Simulation summary

crystal, theory, result
oxygen on the (111) face of platinum subjected to +5% strain, "r2SCAN (VASP, free layers: 2, layers: 4)", O adsorption energy at 1/4 ML -1.72 eV; O adsorption energy from 1/4 to 1/2 ML -1.25 eV; O adsorption energy from 1/2 to 1 ML -0.234 eV; change in work function at 1/4 ML 0.16 eV
formation of H₃Si–C(OCH₃)₂–PH₂ from C(OCH₃)₂ and H₃Si–PH₂ by insertion, MP2 (PySCF), binding energy of the complex 12.43 kJ/mol; insertion barrier 43.48 kJ/mol; reaction energy -125.90 kJ/mol
"Se for Si in plane 1 (site 1, with 4 Si as neighbours) at a contact of amorphous Ti0.33Si0.67 on Si, sample 2", r2SCAN, "volume added by the dopant 8.91 Å³; energy left once the dopant is taken out 0.00024 eV; volume change left once the dopant is taken out, in size 0.054 Å³"
Σ11(113) boundary in Cu with one C interstitial (site 1) per 2-fold supercell, "LDA (VASP, on a learned potential's structure, mesh ang: 40)", segregation energy per defect -0.942 eV; boundary energy -0.357 J/m²
"Ga_Ge at the a-Ti₀.₃₃(Si,Ge)0.67/Si₀.₅Ge₀.₅ interface (layer 1, site 1, neighbors: 1 Ti + 2 Ge + 2 Si, sample 4)", "r2SCAN (our DFT code, unrelaxed)", segregation energy from the bulk -0.807 eV; shift of the electron barrier 0.117 eV
"B migration along the Si¹⁺–Si¹⁺–O path at the Si(110)/SiO₂ interface (model A, entry 29, Si–Si bond length 2.38 Å, Si–O–Si bond angle 143°)", HSE06, formation energy relative to the atom in crystalline Si 2.40 eV; energy change in the hop -0.147 eV; migration barrier 1.28 eV
oxygen adsorbed on Y(0001), HSE06 (VASP), O adsorption energy at 1/4 ML -6.59 eV; O adsorption energy from 1/4 to 1/2 ML -6.52 eV; O adsorption energy from 1/2 to 1 ML -6.42 eV; change in work function at 1/4 ML 0.01 eV
4-fold supercell of a Σ3(111) cobalt boundary whose tight-site atom is replaced by C, PET-OMATPES (a learned potential), segregation energy per defect 1.29 eV; boundary energy 1.09 J/m²; excess volume 0.511 Å